First-principles data

formula & space group & system & theory & remark & result \\
\hline
HfB2 & P6/mmm & dissolved Ti, rich limits set by the pure elements or spontaneous vacancies, ignoring other compounds & PBEsol on r2SCAN geometries & the same calculation in r2SCAN missed its lab check; may not be converged with the cell's size; this route is in doubt & equilibrium Ea for Hf-vacancy-assisted diffusion from the ground-state site, Hf-rich 11.51 eV; activation energy for Hf-vacancy-mediated diffusion at equilibrium under B-rich conditions, referenced to the most stable site 8.28 eV \\
hafnium(III) nitride & Fm-3m & solute Cr atoms, rich limits set by the pure elements or spontaneous vacancies, ignoring other compounds & r²SCAN & this method missed its lab check & equilibrium Ea for Hf-vacancy-assisted diffusion from the ground-state site, Hf-rich 4.41 eV; activation energy for Hf-vacancy-mediated diffusion at equilibrium under N-rich conditions, referenced to the most stable site 3.53 eV \\